MnO2 (manganese oxide) in #166 / r2SCAN+U+rVV10 / energy above hull 91 meV/atom / density 4.18 g/cm³ [experimental value: MnO2 (pyrolusite, P42/mnm): density = 5.026 g/cm³ (given as specific gravity)]
C16H19BrO3S in #2 / r2SCAN+rVV10 / field gradient Vzz (S) -2.71 ×10²¹ V/m² / field gradient's asymmetry (S) 0.52 / quadrupole coupling size (S) 4.55 MHz / highest NQR line (S) 2.38 MHz / field gradient Vzz (Br) 73.4 ×10²¹ V/m² / field gradient's asymmetry (Br) 0.05
C10H18Cu2N4O10 in #2 / r2SCAN+rVV10 / net magnetic moment 0.02 μB per atom
Sc4GeN2S in #187 / r2SCAN meta-GGA / electrons per atom (filled shells, N 2p) 4.2 / band centre from the Fermi level (filled shells, N 2p) -4.28 eV / electrons per atom (filled shells, S 3p) 4.8 / band centre from the Fermi level (filled shells, S 3p) -4.84 eV